Computed values

HSE06 hybrid DFT gives In$_{3}$GaO$_{6}$ in #206 an average volume per atom of 12 Å³ per atom.
r²SCAN+rVV10 gives Zr5ZnSb2 in C2 an average volume per atom of 21 Å³ per atom.
rev-vdW-DF2 gives Bi$_{2}$Se$_{2}$S in #165 an average volume per atom of 29 Å³ per atom.
r2SCAN meta-GGA predicts that Sc$_{2}$TaC$_{2}$Br in #164 has an average volume per atom of 15 Å³ per atom.